Computed values

Q: What does DFT (r2SCAN) give for the Ir_C defect in 3C-silicon carbide (F-43m)?
A: The Bader charge of the Ir atom (defect charge +1) is -2.27 e.

Task: estimate the RPBE//rev-vdW-DF2 result for the surface reaction AlClI2_ads → AlI2_ads + Cl_ads on Al3Sc(111), Al/Sc termination.
Answer: activation barrier from the adsorbed reactant 0.23 eV and energy of the transition state relative to the gas-phase reactant -0.93 eV

Q: What does PBEsol ΔSCF on r2SCAN+rVV10 geometries give for a surface Mo atom (bonded to O and 10 Mo, and to N of the adsorbate; 0.9 Å below the adsorbate-free surface's top heavy atom; one of 2 alike) beside intact adsorbed Hf(NMe2)4 on Mo(110) surface with a 1/2 ML (2×1) oxygen overlayer in threefold sites (θ = 0.89 nm⁻²) (remark: its lab check passed, but had no case like this; partly dissociated, with a bond stretched by over 18%; at best metastable, as a reacted form is lower)?
A: The core-level Mo 3d5/2 binding energy (from the Fermi level, calibrated to one measured line) is 228.06 eV and the core-level Mo 3d5/2 binding-energy shift (relative to the substrate's own line) is 0.16 eV.

Task: estimate the r2SCAN on r2SCAN+rVV10 geometries result for an unsupported (100) nanosheet comprising 8 cationic layers of t-HfO2 (P42/nmc) (indices referred to a 3.6 × 3.6 × 5.2 Å cell, 1 O adsorbed as peroxide per 37 Å² surface cell on each side) (remark: not checked against measurements; it may have no barrier to the lower form; only metastable).
Answer: surface energy (mean of both faces, relative to the crystal and free O2 at 0 K) 1.74 J/m², energy relative to the bulk monoclinic (P21/c) phase and free O2 at 0 K 647.4 meV per cation and magnitude of the difference between its faces' vacuum levels 0.00 eV

Q: What does LC-ωPBE-D3(BJ)/SMD//B3LYP-D4 give for the HF-mediated hydrolysis of the Si–Cl bond on halogen-etched silicon in aqueous media (cluster model: SiH2(SiH3)–Cl) (3 additional explicit water molecules, 1 M etchant, associative mechanism) (remark: this method missed its lab check; the change with temperature is unreliable; rough, as its top isn't a saddle)?
A: The log10 of the Eyring rate per bond in s⁻¹ (80 °C, 1 mol/L of etchant) is 6.4.

Q: What does LAK on r2SCAN geometries give for an O atom (bonded to 3 In and 1 Zn; 2.78 Å from the defect) at an O vacancy (charge 0; the missing O was bonded to 3 In and 1 Zn; nearest metals In at 1.9 Å, In at 2.0 Å, In at 2.4 Å, Zn at 2.7 Å and Ga at 3.6 Å) in amorphous In-Ga-Zn oxide (In:Ga:Zn = 4:1:1) (remark: such values missed their lab check; a learned potential made the glass; it may ionize in a larger cell)?
A: The quadrupole coupling C_Q of ¹⁷O is -3.43 MHz.

Task: estimate the r2SCAN with HSE06 band edges result for the W_i defect in ordered Sc0.125Al0.875N (Cm) (chemically ordered alloy) (remark: a lower state may be missing; spin-orbit coupling matters here, and is left out; less sure for a partly filled d or f shell; the host's gap may be too narrow).
Answer: transition level above valence band (+2/+1) 2.96 eV, transition level below conduction band (+2/+1) 2.39 eV, transition level above valence band (+1/0) 4.22 eV and transition level below conduction band (+1/0) 1.13 eV

Task: estimate the transition-state theory with Eckart tunneling on PW6B95-D3(BJ)//ωB97X-D3(BJ) result for the gas-phase abstraction Ir(acac)(CO)2 + Cl → Ir(CH3C(O)CHC(CH2)O)(CO)2 + HCl (acac: acetylacetonate) (remark: not checked against measurements; the pair may be trapped as a complex).
Answer: log10 of the rate constant in cm³ molecule⁻¹ s⁻¹ (100 °C, high-pressure limit) -9.6, log10 of the rate constant in cm³ molecule⁻¹ s⁻¹ (200 °C, high-pressure limit) -9.8, log10 of the rate constant in cm³ molecule⁻¹ s⁻¹ (300 °C, high-pressure limit) -10.1 and log10 of the rate constant in cm³ molecule⁻¹ s⁻¹ (400 °C, high-pressure limit) -10.2

Q: What does optB88-vdW//rev-vdW-DF2 give for Al–CH3CH(CH2)CH3 bond scission in Al(CH3CH(CH2)CH3)(Me-amd)* yielding Al(Me-amd)* + CH3CH(CH2)CH3* on RhAl(110) with Al/Rh termination (Me-amd: N,N'-dimethylacetamidinate) (remark: this method puts whole depositions too far uphill)?
A: The reaction energy (each species adsorbed separately) is 0.27 eV.

Task: estimate the r2SCAN+rVV10 result for polar o-ZrO2 with 3.12% of the cations replaced by Zn and 1.56% of the O sites left vacant as compensation ((111) thin film under -2% biaxial strain, one quasirandom Zr31ZnO63 supercell).
Answer: mean Born effective charge of Zn 2.43 e, mean Born effective charge of Zr 5.35 e and mean Born effective charge of O -2.67 e

Q: What does DFT (r2SCAN) give for interstitial O in amorphous In-Ga oxide (In:Ga = 3:1) (at a site where it rests at charge 0 as a peroxide ion, with O bonded to In at 2.23 Å, In at 2.24 Å, and O bonded to In at 2.07 Å, In at 2.17 Å) (remark: a learned potential made the glass; not checked against measurements, and a related check on crystals missed; a single hole may be bound too weakly; one site in one model)?
A: The transition level below conduction band (0/-1) is 0.06 eV, the transition level below conduction band (-1/-2) is 0.80 eV, the transition level above valence band (0/-1) is 1.25 eV and the transition level above valence band (-1/-2) is 0.51 eV.

Q: What does G₀W₀@r2SCAN + r2SCAN relaxation energies give for Li on Ca's site in CaF2 (Fm-3m) (remark: the host's gap may be too narrow; the carriers probably lie mostly on the host's atoms; not converged with the cell's size; not checked against measurements)?
A: The transition level above valence band (0/-1) is 1.40 eV.

Q: What does rev-vdW-DF2//r2SCAN+rVV10 give for the etch step (*Si)3SiCl + Cl(g) → (*Si)2SiCl2 + *Si• (Cl• breaking the Si-Si back bond) on (111) surface of silicon with one Cl atop every top-layer Si atom (lateral cell area of 1.15 nm²) (remark: r2SCAN+rVV10 missed its lab check on barriers; its electronic state is in doubt; semilocal DFT tends to lower or remove radicals' barriers; the etchant has already bound at the start; the saddle may be that of another motion; without the halogen atom's spin-orbit coupling)?
A: The transition-state energy (relative to the separated reactants) is -0.51 eV.

Task: estimate the r2SCAN+rVV10 result for HF over Ru(0001) partly covered by a (2×2) O adlayer of one-quarter monolayer in hcp threefold hollows (coverage 0.99 × 10¹⁴ cm⁻², molecular state).
Answer: net Bader charge on the adsorbate -0.01 e and work function change on adsorption -0.08 eV

Task: estimate the DFT (LDA) result for Zr-doped wurtzite AlN with Zr on 6.25% of cation sites and charge-compensating vacancies on 2.08% of cation sites ((0001) thin film under 0% biaxial strain, one quasirandom Al44Zr3N48 supercell) (remark: not checked against measurements).
Answer: lattice constant a 3.134 Å and lattice constant c 4.920 Å

Q: What does rev-vdW-DF2 give for NH2 adsorbed on bare RuAl(110) (coverage 1.00 per nm², intact) (remark: the same calculation in r2SCAN+rVV10 missed its lab check)?
A: The adsorption energy (negative if bound) is -3.23 eV.

Task: estimate the transition-state theory on r2SCAN+rVV10 result for the reaction O-H* + MoO2Cl2 → O-MoO2Cl* + HCl at a full inhibitor layer of bis(dimethylamino)dimethylsilane (bound by SiMe2(NMe2)2 + H* → SiC4H12N* + C2H7N; 2.0 per nm²), less one molecule per cell, on amorphous TiO2 with 4.1 OH per nm² (1.46 nm² cell, gas at 10 Pa) (remark: not checked against measurements; one patch of a glass that a learned potential made; with estimated vibrations).
Answer: log10 of the rate constant of desorption of the gaseous product in s⁻¹ (400 °C) 12.7 and log10 of the reaction probability per collision (400 °C) -2.8

Q: What does PBE0-D4//rev-vdW-DF2 give for solid Ga(C11H24NOS)3 (C11H24NOS has SMILES CCN(CC)CC([O-])CSC(C)(C)C) (molecular solid crystallizing in P-1, primitive cell containing 2 formula units) (remark: the same calculation in rev-vdW-DF2 missed its lab check on differences between like compounds)?
A: The static sublimation energy (no vibrations) is 173.3 kJ/mol, the sublimation enthalpy at 298 K (estimated as the static energy minus 2RT) is 168.3 kJ/mol and the D4 dispersion part of the static sublimation energy is 200.3 kJ/mol.

Q: What does rev-vdW-DF2 give for CNH on a NiSi(010) surface terminated by both Ni and Si atoms (indexed with b < a < c) (remark: this method missed its lab check)?
A: The formation energy (against CH4(g), NH3(g) and H2(g)) is 1.75 eV.

Q: What does ωB97M-V//ωB97X-D3(BJ) give for the gas-phase dissociation HfS⁻ → Hf + S⁻ (remark: not checked against measurements; includes a large, rough spin-orbit shift; an atom's spin-orbit lowering may be too small)?
A: The dissociation energy at 0 K is 4.89 eV.

Q: What does DFT (r2SCAN) give for an O atom (bonded to 2 In and 1 Zn; to 3 In and 1 Zn without the defect; 3.50 Å from the defect) at interstitial H (charge -1; as H on metal; nearest metals Zn at 1.7 Å, In at 1.7 Å, Zn at 2.5 Å, In at 3.1 Å and In at 3.3 Å) in amorphous In-Ga-Zn oxide (In:Ga:Zn = 5:1:3) (remark: such values missed their lab check; a learned potential made the glass; usually not the lowest form at this charge)?
A: The quadrupole coupling C_Q of ¹⁷O is 4.37 MHz and the field-gradient asymmetry η is 0.48.

Task: estimate the PBEsol ΔSCF on r2SCAN+rVV10 geometries result for an O atom (in C2H7HfO3; bonded to H and Hf; accepting an H bond from O) of the adsorbed product of the step O-Hf(OMe)3* + H2O → O-Hf(OH)(OMe)2* + MeOH (earlier: Hf(OMe)4 monomer binds at O-H and loses OMe as MeOH) on α-cristobalite SiO2(101) with 4.9 single silanols per nm² (coverage 0.61 per nm²) (remark: its lab check passed, but had no case like this; the product may have lower forms).
Answer: core-level O 1s binding energy (from the vacuum level of the adsorbate-free surface, calibrated to one measured line) 537.72 eV and core-level O 1s binding-energy shift (relative to the substrate's own line) -0.22 eV

Q: What does CCSD(T)//ωB97X-D3(BJ) give for the gas-phase dissociative electron attachment e⁻ + MgCl(OEt) → Mg(OEt) + Cl⁻ (remark: not checked against measurements)?
A: The thermochemical threshold energy at 0 K is 1.27 eV.

Q: What does one-shot HSE06 on r2SCAN+rVV10 orbitals and geometries give for a free-standing (001) film of 6 cation layers cut from polar orthorhombic (Pca21) ZrO2 (polar axis c, with 1 × (OH⁻ added on the positive face and H⁺ added on the negative face) per 27 Å² cell) (remark: not checked against measurements)?
A: The surface energy (mean of both faces, relative to the crystal and free H2O at 0 K) is 1.18 J/m², the energy relative to the bulk monoclinic (P21/c) phase and free H2O at 0 K is 388.9 meV per cation and the energy of the crystal that it was cut from relative to the bulk monoclinic (P21/c) phase is 62.4 meV per cation.

Q: What does RPBE on rescaled r2SCAN geometries give for an unsupported (100) film with a thickness of 1.02 nm, made of ruthenium monosilicide (RuSi) (Pm-3m) (7 atomic planes, both outermost planes Si, [010] transport at 300 K) (remark: not checked against measurements; functionals differ widely on its moments)?
A: The ballistic conductance per width (Fermi level shifted by -0.2 eV) is 9.64 G₀/nm, the ballistic conductance per width (Fermi level shifted by -0.1 eV) is 10.8 G₀/nm, the ballistic conductance per width (Fermi level shifted by +0.1 eV) is 11.3 G₀/nm and the ballistic conductance per width (Fermi level shifted by +0.2 eV) is 10.4 G₀/nm.

Task: estimate the HSE06 on r2SCAN geometries result for an O atom (bonded to 3 In and 1 Zn; 3.88 Å from the defect) at interstitial H (charge -1; as H on metal; nearest metals In at 1.9 Å, Zn at 1.9 Å, Zn at 2.4 Å, In at 2.5 Å and Ga at 3.2 Å) in non-crystalline In–Ga–Zn oxide with [In]:[Ga]:[Zn] = 5:1:6 (remark: such values missed their lab check; a learned potential made the glass; usually not the lowest form at this charge).
Answer: quadrupole coupling C_Q of ¹⁷O -1.77 MHz

Task: estimate the transition-state theory on r2SCAN+rVV10 result for the reaction Mo(CO)6 → MoC6O6(NH2)* (in which the surface's Si-N bond parts, with what it took from the surface in brackets) at a full inhibitor layer of butyltrihydroxysilane (bound by Si(nBu)(OH)3 + NH2* → SiC4H11O3* + NH3; 3.4 per nm²), less one molecule per cell, on NH2/NH-terminated amorphous Si3N4 (4.3 NH2/nm², 4.3 NH/nm²) (supercell area 1.16 nm², p_gas = 10 Pa) (remark: not checked against measurements; its edge-sharing tetrahedra may be unusually reactive; one patch of a glass that a learned potential made; the product can fall back, so it assumes a further step that takes 1 s; the reference layer relaxed to a lower form; the slab has a lower form; with estimated vibrations).
Answer: log10 of the net rate per site in s⁻¹, ignoring competing reactions (150 °C) -17.1, log10 of the net rate per site in s⁻¹, ignoring competing reactions (250 °C) -16.0 and log10 of the net rate per site in s⁻¹, ignoring competing reactions (350 °C) -15.6

Q: What does hybrid DFT (HSE06) give for Ga-doped, O-deficient tetragonal ZrO2 (P42/nmc) with Ga on 6.25% of cation sites and compensating vacancies on 1.56% of O sites (no applied stress, one SQS realization with cell contents Zr30Ga2O63) (remark: not checked against measurements)?
A: The mean optical permittivity is 4.66.

Q: What does optB88-vdW//rev-vdW-DF2 give for the reaction of Al(CH3)* with H* forming Al* and CH4* on Al/Co-terminated CoAl(110) (remark: the same calculation in rev-vdW-DF2 missed its lab check; a lower path, on which other bonds change too, may exist)?
A: The activation barrier from the separately adsorbed reactants is 2.09 eV.

Task: estimate the r2SCAN molecular dynamics result for one impact of a neutral 25 eV He atom on clean (100) surface of tungsten (incident along the normal, on a line that passes 1.41 Å from W at the top and 1.74 Å from W at the top, slab at 0 K) (remark: one trajectory, not a mean).
Answer: kinetic energy of the atoms that stay (at the run's end, after 215 fs) 1.46 eV, gain in potential energy (at the run's end, after 215 fs) 2.65 eV and energy carried off by the damping that stands for the surrounding solid (at the run's end, after 215 fs) 1.01 eV

Q: What does LDA on r2SCAN+rVV10 geometries give for a free-standing (111) slab of polar orthorhombic (Pca21) Hf0.5Zr0.5O2 with 3 cation layers (polar along c, Hf and Zr ordered in alternate layers, positive face with 4 adsorbed H2O minus 1 H⁺, negative face with 4 adsorbed H2O plus 1 H⁺, all per 45 Å²) (remark: not checked against measurements)?
A: The surface energy (mean of both faces, relative to the crystal and free H2O at 0 K) is -0.72 J/m², the energy relative to the bulk monoclinic (P21/c) phase and free H2O at 0 K is -296.9 meV per cation, the energy of the crystal that it was cut from relative to the bulk monoclinic (P21/c) phase is 43.3 meV per cation and the energy change from the bare film (per cell, taking up H2O, negative if favorable) is -12.676 eV.

Q: What does hybrid DFT (HSE06) give for oxygen vacancy (V_O) in a-InGaZnO4 (structure 7, 168 atoms per cell) (remark: a learned potential made the glass; not checked against measurements; corrected for the glass's own relaxation)?
A: The long-range migration barrier from the deepest site (charge +2) is 1.52 eV.